Simulation summary

crystal; symmetry; method; remark; net magnetic moment μ [μ_B/atom]
Er2Si2O7; C2/m; r²SCAN; 4f moments left out; 0.00
K2RhGaH6; No. 225; r²SCAN; -; 0.00
Lu2TcAl; Fm-3m; r²SCAN+rVV10; -; 0.00
Li5BaHg2; R-3m; r²SCAN; -; 0.00
gratonite Pb9As4S15; -; r²SCAN+rVV10; -; 0.00
Cs2Ag2Cl; P4/mmm; vdW-DF3-opt2; -; 0.00
YTc2Si2; No. 139; r²SCAN; the magnetic order is undecided; 0.11
CsNaSe; No. 194; r²SCAN+rVV10; -; 0.00
BaAgSn3; I4mm; GGA-PBEsol; -; 0.00
K2NaVO4; No. 11; r²SCAN; -; 0.00
Zr4CoP; No. 124; r²SCAN+rVV10; the magnetic order is undecided; 0.01
Li6Mg5In4Cl20; No. 14; r²SCAN+rVV10; -; 0.00
Si3AsP2Cl3; No. 157; r²SCAN+rVV10; -; 0.00
LiMoO2(PO4); No. 1; r²SCAN; -; 0.00
Ag5VS4Cl2; No. 38; r²SCAN+rVV10; -; 0.00
Li5Cu2Ge2; P-3m1; r²SCAN; -; 0.00
ThGe; No. 225; r²SCAN+rVV10; -; 0.00
HfSe; No. 194; GGA-PBE; -; 0.00
ZrTi2O3; No. 189; r²SCAN; -; 0.00
Sc3BCF; No. 164; r²SCAN; -; 0.00
NaSrAs; No. 62; r²SCAN+rVV10; -; 0.00
CaIn; Pm-3m; r²SCAN; -; 0.00
CaI2·2H2O; No. 12; rev-vdW-DF2; -; 0.00
MgHgCl3; No. 71; r²SCAN+rVV10; -; 0.00
SrTl2P2; No. 166; r²SCAN; -; 0.00
YAgS2; I41/amd; HSE; -; 0.00
O3-NaRhO2; No. 166; r²SCAN; -; 0.00
SrNiSn3; No. 107; r²SCAN; -; 0.00
CaAgPb2O6; No. 65; r²SCAN; -; 0.00
stannite-type Cu2ZnSnS4; -; r²SCAN; -; 0.00
AgReO4; No. 62; r²SCAN+rVV10; -; 0.00
RbNa3Mg4F12; No. 155; r²SCAN; -; 0.00